First-principles data

compound; symmetry; theory; formation energy from the elements [eV per atom]
BaSn2; P6/mmm; OFR2; -0.58